- Ni₄O₅ (space group Cmcm): LDA+U (remark: doubtful) volume 9 Å³ per atom
- cubic CsPbF3 (space group Pm-3m), +1% uniaxial strain along [111], other dimensions held: HSE06@PBE theoretical smallest direct gap 3.358 eV
- Zr₃TiS₈ (space group Amm2): PBE theoretical band gap 0.5 eV
- Ga₃PAs₂ (space group P6₃mc): GFN1-xTB (tight binding) volume 23 Å³ per atom